Relaxed structures from a DFT study of P substituting for Ni at the coincidence interface of Pnma NiSi(010) with two sheets of graphene

They can include metastable forms and reference structures, such as a clean host or a free molecule. Learned potentials proposed many of the starting structures, and made any amorphous part.

A slab (C84Ni64PSi65), relaxed in r2SCAN+rVV10 with the first 58 atoms held:
214
Lattice="5.0979 5.5565 0 -10.1958 11.1131 0 0 0 31.92" pbc="T T F"
C -0.594 2.065 9.863
C 0.781 2.507 9.867
C -1.647 3.036 9.866
C 1.106 3.917 9.866
C -1.322 4.446 9.875
C 2.48 4.359 9.868
C 0.053 4.889 9.871
C -3.749 4.976 9.891
C -2.375 5.417 9.891
C 2.805 5.77 9.868
C -4.802 5.947 9.9
C 4.179 6.213 9.862
C 0.378 6.3 9.873
C 1.752 6.742 9.866
C -2.049 6.828 9.9
C -0.675 7.27 9.892
C -4.477 7.357 9.908
C -3.103 7.799 9.903
C -6.905 7.886 9.902
C 2.077 8.152 9.867
C -5.531 8.328 9.909
C -0.35 8.68 9.893
C -7.959 8.858 9.888
C 1.024 9.122 9.882
C -2.778 9.209 9.908
C -5.206 9.739 9.904
C -1.403 9.651 9.904
C -3.831 10.181 9.909
C -7.634 10.268 9.876
C -6.26 10.71 9.884
C -1.078 11.061 9.904
C -8.687 11.239 9.863
C -3.506 11.59 9.909
C -2.132 12.033 9.91
C -5.935 12.12 9.878
C -8.362 12.648 9.864
C -4.56 12.562 9.895
C -6.988 13.09 9.866
C -4.235 13.972 9.882
C -6.663 14.5 9.867
C -5.289 14.943 9.87
C -4.963 16.354 9.863
Si -2.741 3.088 13.341
Si 2.358 3.109 13.333
Si -0.199 5.089 13.341
Si -2.754 8.647 13.346
Si -7.851 8.66 13.332
Si -5.306 10.656 13.338
Si -0.206 10.655 13.345
Si -5.287 16.213 13.329
Ni 0.627 1.664 13.402
Ni -1.927 6.532 13.411
Ni 3.173 6.527 13.409
Ni -4.482 7.213 13.417
Ni 0.625 7.204 13.419
Ni -7.029 12.102 13.413
Ni -1.935 12.096 13.412
Ni -4.481 12.772 13.406
C 0.425 1.133 6.506
C -0.628 2.106 6.506
C 2.125 2.985 6.506
C -0.303 3.514 6.508
C -2.731 4.043 6.514
C 1.071 3.958 6.507
C -1.357 4.487 6.512
C 3.824 4.837 6.506
C -3.784 5.016 6.52
C 1.396 5.366 6.508
C 2.77 5.81 6.507
C -1.031 5.896 6.515
C 0.343 6.339 6.512
C -3.459 6.425 6.522
C -2.085 6.868 6.52
C -5.886 6.954 6.525
C 3.096 7.218 6.507
C -4.512 7.398 6.525
C 0.668 7.748 6.514
C -6.94 7.927 6.522
C 2.042 8.191 6.512
C -1.759 8.277 6.522
C -0.386 8.721 6.52
C -4.187 8.806 6.525
C -2.813 9.25 6.525
C -6.615 9.335 6.52
C -5.241 9.779 6.523
C -9.042 9.864 6.511
C -0.06 10.129 6.522
C -7.668 10.308 6.514
C -2.488 10.658 6.525
C -1.114 11.102 6.525
C -4.915 11.187 6.52
C -3.541 11.631 6.523
C -7.343 11.717 6.511
C -5.969 12.16 6.515
C -8.397 12.69 6.508
C -3.216 13.04 6.52
C -5.644 13.569 6.512
C -4.27 14.013 6.515
C -6.697 14.542 6.508
C -4.998 16.394 6.508
Si -0.929 2.23 14.948
Si -3.486 5.942 14.943
Si -6.042 7.807 14.944
Si -0.936 7.796 14.944
Si -3.491 11.515 14.947
Si -6.035 13.362 14.948
Ni 0.73 3.762 14.956
Ni -1.822 4.417 14.96
Ni 3.283 4.428 14.961
Si 1.618 5.944 14.952
Ni -4.378 9.33 14.952
Ni 0.727 9.318 14.951
Ni -6.928 9.99 14.957
Ni -1.831 9.982 14.957
Si -8.587 11.524 14.955
Ni -4.372 14.891 14.954
Si -2.772 3.152 16.607
Si 2.326 3.179 16.62
Si -0.221 5.009 16.617
Ni -1.903 6.52 16.627
Ni 3.199 6.527 16.647
Ni -4.459 7.212 16.633
Ni 0.644 7.203 16.638
Si -7.879 8.74 16.614
Si -2.778 8.711 16.599
Si -5.327 10.595 16.604
Si -0.228 10.576 16.602
Ni -1.905 12.096 16.635
Ni -4.457 12.786 16.637
Si -5.313 16.142 16.619
Ni 0.646 1.665 16.655
Ni -7.002 12.104 16.65
Si -0.953 2.242 18.305
Ni 0.733 3.754 18.308
Ni -1.825 4.416 18.282
Ni 3.287 4.442 18.299
Si -3.513 5.915 18.268
Si 1.593 5.932 18.295
Si -6.055 7.832 18.268
Si -0.962 7.787 18.279
Ni -4.367 9.325 18.276
Ni 0.724 9.294 18.278
Ni -6.916 10.013 18.288
Ni -1.824 9.981 18.267
Si -8.598 11.522 18.318
Si -3.505 11.507 18.277
Si -6.048 13.383 18.299
Ni -4.362 14.893 18.303
Ni -1.932 6.501 19.928
Ni -4.47 7.191 19.917
Ni 0.628 7.192 19.943
Si -2.782 8.679 19.908
Si -5.308 10.615 19.935
Si -0.238 10.563 19.933
Ni -1.898 12.101 19.898
Ni -4.439 12.8 19.942
Ni 0.643 1.676 19.98
Si -2.787 3.152 19.955
Si 2.337 3.195 19.988
Si -0.245 5.005 19.965
Ni 3.188 6.529 19.965
Si -7.855 8.751 19.96
Ni -6.988 12.125 19.973
Si -5.316 16.149 19.987
Ni -1.859 9.953 21.546
Ni 0.719 3.751 21.618
Ni -1.872 4.409 21.628
Si -3.563 5.916 21.624
Si 1.593 5.956 21.637
Si -0.987 7.741 21.609
Si -6.038 7.826 21.583
Ni -4.359 9.316 21.561
Ni 0.69 9.271 21.596
Ni -6.875 10.032 21.602
Si -8.575 11.534 21.639
Si -3.457 11.536 21.586
Si -5.989 13.399 21.634
Ni -4.327 14.924 21.648
Si -1.004 2.249 21.661
Ni 3.279 4.456 21.682
Si -2.789 8.625 23.206
Si -0.422 10.506 23.2
Ni -1.928 12.202 23.215
Ni 0.624 1.691 23.264
Si 2.359 3.112 23.333
Si -0.237 5.017 23.262
Ni -1.983 6.48 23.252
Ni -4.509 7.11 23.342
Ni 0.596 7.211 23.258
Si -7.77 8.813 23.346
Si -5.203 10.607 23.258
Ni -6.911 12.105 23.25
Ni -4.364 12.796 23.255
Si -5.362 16.22 23.317
Si -2.901 3.277 23.43
Ni 3.133 6.605 23.385
Ni -4.297 14.947 24.741
Ni 0.774 3.73 24.808
Ni 3.312 4.381 24.844
Ni 0.268 9.166 24.833
Ni -4.198 9.277 24.797
Si -8.578 11.467 24.825
Si -1.016 2.435 24.897
Ni -1.74 4.639 24.93
Si -3.726 5.64 24.951
Si 1.527 5.845 24.988
Si -6.047 7.966 25.017
Ni -6.688 10.164 24.966
Si -3.336 11.419 25.022
Si -5.885 13.356 24.962
Si -0.707 6.938 25.215
Ni -0.94 11.305 25.309
Si -1.968 9.254 25.474
P -5.312 11.551 26.269

A slab (C84Ni64PSi65), relaxed in r2SCAN+rVV10 with the first 58 atoms held:
214
Lattice="5.0979 5.5565 0 -10.1958 11.1131 0 0 0 31.92" pbc="T T F"
C -0.594 2.065 9.863
C 0.781 2.507 9.867
C -1.647 3.036 9.866
C 1.106 3.917 9.866
C -1.322 4.446 9.875
C 2.48 4.359 9.868
C 0.053 4.889 9.871
C -3.749 4.976 9.891
C -2.375 5.417 9.891
C 2.805 5.77 9.868
C -4.802 5.947 9.9
C 4.179 6.213 9.862
C 0.378 6.3 9.873
C 1.752 6.742 9.866
C -2.049 6.828 9.9
C -0.675 7.27 9.892
C -4.477 7.357 9.908
C -3.103 7.799 9.903
C -6.905 7.886 9.902
C 2.077 8.152 9.867
C -5.531 8.328 9.909
C -0.35 8.68 9.893
C -7.959 8.858 9.888
C 1.024 9.122 9.882
C -2.778 9.209 9.908
C -5.206 9.739 9.904
C -1.403 9.651 9.904
C -3.831 10.181 9.909
C -7.634 10.268 9.876
C -6.26 10.71 9.884
C -1.078 11.061 9.904
C -8.687 11.239 9.863
C -3.506 11.59 9.909
C -2.132 12.033 9.91
C -5.935 12.12 9.878
C -8.362 12.648 9.864
C -4.56 12.562 9.895
C -6.988 13.09 9.866
C -4.235 13.972 9.882
C -6.663 14.5 9.867
C -5.289 14.943 9.87
C -4.963 16.354 9.863
Si -2.741 3.088 13.341
Si 2.358 3.109 13.333
Si -0.199 5.089 13.341
Si -2.754 8.647 13.346
Si -7.851 8.66 13.332
Si -5.306 10.656 13.338
Si -0.206 10.655 13.345
Si -5.287 16.213 13.329
Ni 0.627 1.664 13.402
Ni -1.927 6.532 13.411
Ni 3.173 6.527 13.409
Ni -4.482 7.213 13.417
Ni 0.625 7.204 13.419
Ni -7.029 12.102 13.413
Ni -1.935 12.096 13.412
Ni -4.481 12.772 13.406
C 0.463 1.061 6.505
C -0.591 2.034 6.505
C 2.162 2.913 6.505
C -0.266 3.442 6.506
C 1.108 3.886 6.505
C -2.693 3.971 6.512
C -1.319 4.415 6.51
C 3.861 4.765 6.505
C -3.747 4.944 6.518
C 1.434 5.294 6.506
C 2.808 5.738 6.505
C -0.994 5.823 6.512
C 0.38 6.267 6.51
C -3.421 6.353 6.52
C -2.047 6.796 6.518
C -5.849 6.882 6.523
C 3.133 7.146 6.506
C -4.475 7.326 6.523
C 0.706 7.676 6.512
C -6.903 7.855 6.521
C 2.079 8.12 6.51
C -1.722 8.205 6.52
C -0.348 8.649 6.518
C -4.15 8.734 6.523
C -2.776 9.178 6.524
C -6.577 9.263 6.519
C -5.203 9.707 6.522
C -0.023 10.057 6.52
C -7.631 10.236 6.514
C -2.45 10.586 6.524
C -1.076 11.03 6.523
C -4.878 11.115 6.519
C -7.306 11.645 6.511
C -3.504 11.559 6.522
C -5.932 12.088 6.514
C -8.359 12.618 6.507
C -3.179 12.967 6.519
C -5.606 13.497 6.511
C -4.232 13.941 6.514
C -6.66 14.47 6.507
C -3.907 15.349 6.511
C -4.961 16.322 6.507
Si -0.928 2.235 14.945
Si -3.487 5.945 14.945
Si -6.044 7.802 14.946
Si -0.935 7.795 14.945
Si -3.491 11.513 14.948
Si -6.035 13.362 14.947
Ni 0.731 3.765 14.955
Ni -1.823 4.419 14.963
Ni 3.284 4.43 14.962
Si 1.619 5.946 14.951
Ni -4.38 9.327 14.95
Ni 0.728 9.318 14.95
Ni -6.928 9.988 14.957
Ni -1.832 9.981 14.96
Si -8.586 11.523 14.952
Ni -4.372 14.89 14.952
Si -2.767 3.155 16.61
Si 2.33 3.179 16.619
Si -0.215 5.016 16.616
Ni -1.903 6.522 16.632
Ni 3.204 6.531 16.645
Ni -4.464 7.21 16.637
Ni 0.649 7.208 16.637
Si -7.88 8.73 16.607
Si -2.786 8.711 16.6
Si -5.328 10.59 16.605
Si -0.228 10.575 16.602
Ni -7.002 12.103 16.646
Ni -1.909 12.091 16.639
Ni -4.461 12.781 16.64
Si -5.31 16.145 16.617
Ni 0.649 1.668 16.651
Si -0.943 2.246 18.304
Ni 0.742 3.759 18.304
Ni -1.816 4.423 18.281
Ni 3.293 4.443 18.297
Si -3.514 5.919 18.272
Si 1.607 5.941 18.296
Si -6.069 7.823 18.28
Si -0.955 7.799 18.273
Ni -4.379 9.32 18.286
Ni 0.731 9.3 18.278
Ni -6.922 10.006 18.276
Ni -1.831 9.981 18.261
Si -8.594 11.523 18.312
Si -3.515 11.497 18.278
Si -6.049 13.379 18.303
Ni -4.36 14.892 18.299
Ni -1.921 6.51 19.912
Ni -4.478 7.194 19.923
Ni 0.642 7.204 19.941
Si -2.784 8.688 19.905
Si -5.335 10.602 19.946
Si -0.245 10.567 19.926
Ni -1.926 12.091 19.912
Ni -4.446 12.789 19.942
Ni 0.656 1.672 19.983
Si -2.767 3.154 19.95
Si 2.345 3.201 19.988
Si -0.228 5.019 19.958
Ni 3.208 6.538 19.971
Si -7.869 8.746 19.964
Ni -6.994 12.118 19.977
Si -5.302 16.146 19.985
Ni -4.376 9.294 21.548
Ni -1.863 9.977 21.54
Ni 0.733 3.767 21.607
Ni -1.846 4.415 21.617
Si -3.542 5.901 21.583
Si 1.62 5.97 21.638
Si -6.074 7.8 21.589
Si -0.984 7.76 21.591
Ni 0.706 9.276 21.582
Si -3.51 11.548 21.65
Si -5.974 13.409 21.623
Si -0.956 2.245 21.676
Ni 3.31 4.489 21.666
Ni -6.918 9.985 21.652
Si -8.582 11.535 21.664
Ni -4.335 14.913 21.674
Si -0.228 5.048 23.246
Ni -1.995 6.499 23.227
Ni -4.495 7.135 23.242
Ni 0.611 7.229 23.227
Si -2.769 8.638 23.158
Si -5.302 10.541 23.202
Si -0.398 10.517 23.194
Ni -6.95 12.157 23.175
Ni 0.669 1.667 23.329
Si 2.353 3.17 23.293
Ni -1.941 12.162 23.256
Si -2.878 3.281 23.402
Ni 3.194 6.62 23.4
Si -7.834 8.744 23.39
Si -5.293 16.21 23.368
Ni -4.419 12.723 23.462
Ni -4.162 9.236 24.75
Ni 0.782 3.786 24.796
Ni 3.291 4.467 24.82
Ni 0.307 9.154 24.796
Si -1.001 2.5 24.879
Ni -1.766 4.675 24.903
Ni -4.259 15.003 24.925
Si -3.778 5.673 24.954
Si 1.524 5.914 24.971
Si -5.899 7.79 25.023
Si -6.071 13.506 24.998
Si -3.33 11.304 25.053
Si -8.298 11.667 25.077
Si -0.719 6.922 25.198
Ni -5.819 11.248 25.241
Ni -0.992 11.167 25.378
Si -1.941 9.107 25.482
P -7.249 9.503 25.677

A slab (C84Ni65Si65), relaxed in r2SCAN+rVV10 with the first 58 atoms held:
214
Lattice="5.0979 5.5565 0 -10.1958 11.1131 0 0 0 31.92" pbc="T T F"
C -0.594 2.065 9.863
C 0.781 2.507 9.867
C -1.647 3.036 9.866
C 1.106 3.917 9.866
C -1.322 4.446 9.875
C 2.48 4.359 9.868
C 0.053 4.889 9.871
C -3.749 4.976 9.891
C -2.375 5.417 9.891
C 2.805 5.77 9.868
C -4.802 5.947 9.9
C 4.179 6.213 9.862
C 0.378 6.3 9.873
C 1.752 6.742 9.866
C -2.049 6.828 9.9
C -0.675 7.27 9.892
C -4.477 7.357 9.908
C -3.103 7.799 9.903
C -6.905 7.886 9.902
C 2.077 8.152 9.867
C -5.531 8.328 9.909
C -0.35 8.68 9.893
C -7.959 8.858 9.888
C 1.024 9.122 9.882
C -2.778 9.209 9.908
C -5.206 9.739 9.904
C -1.403 9.651 9.904
C -3.831 10.181 9.909
C -7.634 10.268 9.876
C -6.26 10.71 9.884
C -1.078 11.061 9.904
C -8.687 11.239 9.863
C -3.506 11.59 9.909
C -2.132 12.033 9.91
C -5.935 12.12 9.878
C -8.362 12.648 9.864
C -4.56 12.562 9.895
C -6.988 13.09 9.866
C -4.235 13.972 9.882
C -6.663 14.5 9.867
C -5.289 14.943 9.87
C -4.963 16.354 9.863
Si -2.741 3.088 13.341
Si 2.358 3.109 13.333
Si -0.199 5.089 13.341
Si -2.754 8.647 13.346
Si -7.851 8.66 13.332
Si -5.306 10.656 13.338
Si -0.206 10.655 13.345
Si -5.287 16.213 13.329
Ni 0.627 1.664 13.402
Ni -1.927 6.532 13.411
Ni 3.173 6.527 13.409
Ni -4.482 7.213 13.417
Ni 0.625 7.204 13.419
Ni -7.029 12.102 13.413
Ni -1.935 12.096 13.412
Ni -4.481 12.772 13.406
C 0.44 1.134 6.503
C -0.614 2.107 6.503
C 2.139 2.986 6.503
C -0.288 3.515 6.505
C -2.716 4.044 6.511
C 1.086 3.959 6.504
C -1.342 4.488 6.509
C 3.838 4.838 6.504
C -3.77 5.017 6.517
C 1.411 5.367 6.505
C 2.785 5.811 6.504
C -1.017 5.896 6.511
C 0.357 6.34 6.509
C -3.444 6.426 6.519
C -2.07 6.869 6.517
C -5.872 6.955 6.522
C 3.11 7.22 6.504
C -4.498 7.399 6.522
C 0.683 7.749 6.511
C -6.925 7.928 6.52
C 2.057 8.193 6.508
C -1.745 8.278 6.519
C -0.371 8.722 6.517
C -4.173 8.807 6.522
C -6.6 9.336 6.517
C -2.799 9.251 6.522
C -5.226 9.78 6.52
C -9.028 9.866 6.509
C -0.046 10.13 6.519
C -7.654 10.309 6.512
C -2.473 10.659 6.522
C -1.099 11.103 6.522
C -4.901 11.188 6.517
C -3.527 11.632 6.52
C -7.328 11.718 6.509
C -5.954 12.162 6.512
C -8.382 12.691 6.505
C -3.201 13.041 6.517
C -5.629 13.57 6.509
C -4.255 14.014 6.512
C -6.683 14.543 6.505
C -4.983 16.395 6.505
Si -0.929 2.232 14.947
Si -3.486 5.944 14.945
Si -6.044 7.806 14.944
Si -0.935 7.796 14.945
Si -3.491 11.515 14.947
Si -6.035 13.361 14.949
Ni 0.731 3.763 14.956
Ni -1.822 4.418 14.961
Ni 3.283 4.428 14.96
Si 1.618 5.945 14.952
Ni -4.379 9.329 14.954
Ni 0.728 9.319 14.954
Ni -6.929 9.99 14.956
Ni -1.83 9.982 14.956
Si -8.587 11.522 14.952
Ni -4.372 14.89 14.956
Ni 0.647 1.666 16.65
Si -2.769 3.155 16.61
Si 2.327 3.178 16.619
Si -0.218 5.013 16.616
Ni -1.902 6.524 16.632
Ni 3.2 6.529 16.646
Ni -4.461 7.213 16.634
Ni 0.646 7.206 16.639
Si -7.878 8.737 16.613
Si -2.778 8.713 16.599
Si -5.331 10.593 16.605
Si -0.229 10.58 16.602
Ni -7.003 12.102 16.648
Ni -1.907 12.096 16.635
Ni -4.458 12.784 16.641
Si -5.314 16.143 16.62
Si -0.947 2.244 18.304
Ni 0.737 3.754 18.305
Ni -1.819 4.423 18.282
Ni 3.288 4.441 18.303
Si -3.51 5.921 18.27
Si 1.6 5.936 18.296
Si -6.062 7.825 18.277
Si -0.96 7.799 18.279
Ni -4.371 9.322 18.271
Ni 0.728 9.302 18.276
Ni -6.919 10.007 18.29
Ni -1.827 9.986 18.268
Si -8.6 11.518 18.311
Si -3.507 11.503 18.279
Si -6.053 13.379 18.297
Ni -4.364 14.89 18.302
Si -2.776 3.155 19.947
Ni -1.926 6.515 19.924
Ni -4.467 7.202 19.918
Ni 0.633 7.205 19.939
Si -2.787 8.698 19.915
Si -5.313 10.602 19.941
Si -0.238 10.573 19.93
Ni -1.911 12.101 19.918
Ni -4.452 12.79 19.937
Ni 0.649 1.665 19.984
Si 2.341 3.181 19.98
Si -0.234 5.019 19.955
Ni 3.197 6.535 19.967
Si -7.866 8.744 19.964
Ni -6.995 12.115 19.968
Si -5.316 16.148 19.983
Ni -1.859 9.971 21.549
Ni 0.728 3.75 21.605
Ni -1.85 4.424 21.608
Si -3.545 5.929 21.614
Si 1.605 5.966 21.627
Si -6.026 7.831 21.577
Si -0.994 7.774 21.601
Ni -4.36 9.326 21.597
Ni 0.708 9.282 21.585
Ni -6.892 10.026 21.615
Si -3.496 11.536 21.623
Ni -4.358 14.899 21.634
Si -0.974 2.246 21.667
Ni 3.275 4.456 21.66
Si -8.575 11.53 21.669
Si -6.011 13.364 21.659
Si -0.226 5.042 23.235
Ni -1.975 6.501 23.245
Ni 0.6 7.23 23.228
Si -2.781 8.665 23.239
Si -0.38 10.5 23.185
Ni -1.9 12.158 23.174
Ni 0.645 1.647 23.336
Si 2.317 3.158 23.31
Ni -4.481 7.149 23.328
Si -7.824 8.738 23.29
Si -5.261 10.594 23.283
Ni -6.954 12.119 23.334
Ni -4.405 12.8 23.283
Si -5.341 16.172 23.326
Si -2.844 3.257 23.377
Ni 3.156 6.617 23.369
Ni 0.756 3.782 24.804
Ni 3.237 4.521 24.805
Ni 0.427 9.202 24.794
Ni -4.294 14.888 24.817
Si -0.994 2.427 24.91
Ni -1.722 4.616 24.894
Si -3.632 5.71 24.935
Ni -4.19 9.377 24.876
Ni -6.846 9.98 24.857
Si -8.571 11.422 24.936
Si 1.468 5.923 24.994
Si -6.006 7.937 25.01
Si -6.116 13.601 24.982
Si -3.063 11.465 25.095
Si -0.736 6.991 25.202
Ni -0.798 11.301 25.296
Ni -5.207 11.665 25.323
Si -1.835 9.232 25.434

A slab (C84Ni65Si65), relaxed in r2SCAN+rVV10 with the first 58 atoms held:
214
Lattice="5.0979 5.5565 0 -10.1958 11.1131 0 0 0 31.92" pbc="T T F"
C -0.594 2.065 9.863
C 0.781 2.507 9.867
C -1.647 3.036 9.866
C 1.106 3.917 9.866
C -1.322 4.446 9.875
C 2.48 4.359 9.868
C 0.053 4.889 9.871
C -3.749 4.976 9.891
C -2.375 5.417 9.891
C 2.805 5.77 9.868
C -4.802 5.947 9.9
C 4.179 6.213 9.862
C 0.378 6.3 9.873
C 1.752 6.742 9.866
C -2.049 6.828 9.9
C -0.675 7.27 9.892
C -4.477 7.357 9.908
C -3.103 7.799 9.903
C -6.905 7.886 9.902
C 2.077 8.152 9.867
C -5.531 8.328 9.909
C -0.35 8.68 9.893
C -7.959 8.858 9.888
C 1.024 9.122 9.882
C -2.778 9.209 9.908
C -5.206 9.739 9.904
C -1.403 9.651 9.904
C -3.831 10.181 9.909
C -7.634 10.268 9.876
C -6.26 10.71 9.884
C -1.078 11.061 9.904
C -8.687 11.239 9.863
C -3.506 11.59 9.909
C -2.132 12.033 9.91
C -5.935 12.12 9.878
C -8.362 12.648 9.864
C -4.56 12.562 9.895
C -6.988 13.09 9.866
C -4.235 13.972 9.882
C -6.663 14.5 9.867
C -5.289 14.943 9.87
C -4.963 16.354 9.863
Si -2.741 3.088 13.341
Si 2.358 3.109 13.333
Si -0.199 5.089 13.341
Si -2.754 8.647 13.346
Si -7.851 8.66 13.332
Si -5.306 10.656 13.338
Si -0.206 10.655 13.345
Si -5.287 16.213 13.329
Ni 0.627 1.664 13.402
Ni -1.927 6.532 13.411
Ni 3.173 6.527 13.409
Ni -4.482 7.213 13.417
Ni 0.625 7.204 13.419
Ni -7.029 12.102 13.413
Ni -1.935 12.096 13.412
Ni -4.481 12.772 13.406
C 0.442 0.98 6.5
C -0.611 1.953 6.5
C 2.141 2.832 6.5
C -0.286 3.362 6.501
C 1.088 3.805 6.5
C -2.714 3.891 6.507
C -1.34 4.335 6.505
C 3.841 4.685 6.5
C -3.767 4.864 6.513
C 1.413 5.214 6.501
C -1.014 5.743 6.507
C 2.787 5.658 6.5
C 0.36 6.187 6.505
C -3.442 6.272 6.515
C -2.068 6.716 6.513
C -5.869 6.801 6.518
C 3.113 7.066 6.5
C -4.495 7.245 6.518
C 0.685 7.595 6.507
C -6.923 7.774 6.517
C 2.059 8.039 6.504
C -1.743 8.124 6.515
C -0.369 8.568 6.513
C -4.17 8.653 6.519
C -2.796 9.097 6.519
C -6.598 9.183 6.514
C -5.224 9.627 6.517
C -0.043 9.976 6.515
C -7.651 10.156 6.509
C -2.471 10.506 6.519
C -1.097 10.95 6.518
C -4.898 11.035 6.515
C -3.524 11.479 6.517
C -7.326 11.564 6.506
C -5.952 12.008 6.509
C -8.38 12.537 6.502
C -3.199 12.887 6.515
C -5.627 13.416 6.506
C -4.253 13.86 6.51
C -6.68 14.389 6.502
C -3.927 15.268 6.506
C -4.981 16.242 6.502
Si -0.929 2.233 14.946
Si -3.486 5.944 14.945
Si -6.044 7.805 14.945
Si -0.937 7.796 14.945
Si -3.49 11.515 14.948
Si -6.034 13.361 14.948
Ni 0.731 3.763 14.955
Ni -1.823 4.418 14.962
Ni 3.283 4.428 14.961
Si 1.617 5.944 14.951
Ni -4.379 9.329 14.953
Ni 0.727 9.318 14.953
Ni -6.927 9.989 14.955
Ni -1.831 9.982 14.957
Si -8.586 11.521 14.952
Ni -4.371 14.89 14.956
Ni 0.648 1.665 16.648
Si -2.771 3.154 16.608
Si 2.328 3.176 16.617
Si -0.219 5.012 16.616
Ni -1.903 6.524 16.631
Ni 3.2 6.529 16.643
Ni -4.461 7.213 16.634
Ni 0.645 7.205 16.637
Si -7.876 8.739 16.615
Si -2.779 8.714 16.601
Si -5.328 10.593 16.606
Si -0.231 10.579 16.603
Ni -7.001 12.101 16.646
Ni -1.907 12.096 16.639
Ni -4.456 12.784 16.641
Si -5.312 16.142 16.62
Si -0.948 2.245 18.3
Ni 0.737 3.753 18.304
Ni -1.823 4.422 18.279
Ni 3.289 4.441 18.297
Si -3.513 5.921 18.27
Si 1.598 5.934 18.291
Si -6.06 7.826 18.279
Si -0.962 7.797 18.279
Ni -4.37 9.323 18.275
Ni 0.725 9.301 18.277
Ni -6.916 10.009 18.292
Ni -1.828 9.985 18.273
Si -8.595 11.52 18.31
Si -3.505 11.504 18.282
Si -6.049 13.379 18.297
Ni -4.36 14.889 18.303
Si -2.779 3.153 19.943
Ni -1.929 6.51 19.923
Ni -4.47 7.2 19.924
Ni 0.632 7.2 19.937
Si -2.793 8.694 19.919
Si -5.31 10.601 19.949
Si -0.239 10.571 19.933
Ni -1.908 12.104 19.922
Ni -4.445 12.79 19.941
Ni 0.649 1.668 19.978
Si 2.346 3.178 19.976
Si -0.238 5.016 19.952
Ni 3.194 6.532 19.958
Si -7.859 8.75 19.969
Ni -6.989 12.115 19.969
Si -5.314 16.151 19.977
Ni -1.863 9.965 21.549
Ni 0.728 3.748 21.596
Ni -1.855 4.417 21.607
Si -3.548 5.921 21.617
Si 1.607 5.955 21.623
Si -6.027 7.837 21.586
Si -0.987 7.76 21.599
Ni -4.364 9.331 21.613
Ni 0.706 9.274 21.583
Ni -6.882 10.029 21.623
Si -3.498 11.536 21.619
Ni -4.35 14.901 21.628
Si -0.986 2.247 21.655
Ni 3.282 4.45 21.652
Si -8.57 11.527 21.652
Si -5.996 13.36 21.659
Si -0.221 5.026 23.235
Ni -1.966 6.484 23.242
Ni 0.609 7.218 23.23
Si -2.774 8.632 23.217
Si -0.388 10.502 23.178
Ni -1.914 12.172 23.175
Ni 0.637 1.672 23.28
Si 2.336 3.144 23.303
Ni -4.485 7.123 23.341
Si -7.842 8.761 23.303
Ni -6.922 12.108 23.333
Ni -4.4 12.769 23.32
Si -5.343 16.189 23.314
Si -2.853 3.259 23.391
Ni 3.153 6.605 23.367
Si -5.212 10.6 23.361
Ni 0.768 3.758 24.795
Ni 3.272 4.446 24.819
Ni 0.377 9.179 24.796
Ni -6.835 10.024 24.829
Ni -4.308 14.93 24.825
Si -0.99 2.417 24.901
Ni -1.714 4.617 24.902
Si -3.655 5.669 24.936
Ni -4.145 9.295 24.857
Si -8.585 11.462 24.873
Si 1.505 5.885 24.981
Si -6.037 7.952 24.995
Si -3.216 11.409 25.007
Si -6.066 13.45 24.993
Si -0.709 6.965 25.2
Ni -0.843 11.296 25.264
Si -1.865 9.23 25.456
Ni -4.248 12.977 26.131
